Computed values

With r2SCAN meta-GGA, we obtain for Sc2As (P-62m) a computed electronic band gap of 0.00 eV.
With r2SCAN meta-GGA, we obtain for a 2D slab of Zr3Se4Te2 (C2/m) (2 layers) (remark: doubtful: the gap is so narrow that the bands may be crossed or inverted) a computed electronic band gap of 0.14 eV.
Calculations on a half-Heusler MgPdSb(110) slab (15.5 Å film) with DFT (PBEsol) yield a computed electronic band gap of 0.00 eV.
Calculations on a Ca2RuSi2(010) slab (C2/m) (4.3 Å film) with HSE06 hybrid DFT yield a computed electronic band gap of 0.00 eV.
Calculations on YSi (P2_1/m) with BLYP yield a computed electronic band gap of 0.00 eV. As measured, YSi (Cmcm) has a band gap of 0 eV (metallic, no gap).
Calculations on a Mg5Rh6Te(010) slab (Cmmm) (19.7 Å film) with DFT (PBEsol) yield a computed electronic band gap of 0.00 eV.
Calculations on a PtSi2(010) slab (Pnnm) (12.0 Å film) with HSE06 hybrid DFT yield a computed electronic band gap of 0.00 eV.
With HSEsol, we obtain for KCrO2 (P6_3/mmc) (remark: not the ground state) a computed electronic band gap of 4.00 eV.
Calculations on MgScRhZn (F-43m) with DFT-LDA yield a computed electronic band gap of 0.00 eV.
With HISS, we obtain for CaLa2RhS2O4 (P-1) (remark: doubtful) a computed electronic band gap of 1.80 eV.
With HSE06 hybrid DFT, we obtain for AuSn5P4 (I4/mmm) a computed electronic band gap of 0.00 eV.
Calculations on TeSe2 (C2/m) with HSE06+D3 (remark: doubtful: it relaxed to a cell whose proportions differ from the given one's by over 8%) yield a computed electronic band gap of 1.07 eV.
Calculations on ordered Sc2SiTe0.25Se0.75 (R-3m) with r2SCAN+SOC yield a computed electronic band gap of 0.00 eV.
Calculations on an Au3Sb2(010) slab (Ibam) (11.3 Å film) with HSE06 hybrid DFT yield a computed electronic band gap of 0.00 eV.
With r2SCAN meta-GGA, we obtain for an ordered In0.6Al0.4Sb(100) slab (Imm2) (6.8 Å film) a computed electronic band gap of 0.43 eV.
With DFT (PBEsol), we obtain for CdHg2Zn2Se5 (I-4m2) a computed electronic band gap of 0.00 eV.